compound, system, theory, remark, distance between Sc and the closest atom [Å]
Sc_i in amorphous SiO2, "for q = 0, averaged over cells with only the lowest-energy site of each counted", DFT (r2SCAN), this method missed its lab check; a learned potential made the glass, 1.91